| Crystal | Symmetry | Method | Interband ε2 (3 eV) | Interband ε2 (5 eV) |
|---|---|---|---|---|
| Ti₈Nb | I4/mmm | DFT (r2SCAN) | 17 | 5.7 |
| CaMg₆Zn₂ | P4/mmm | DFT (r2SCAN) | 3.4 | 1.5 |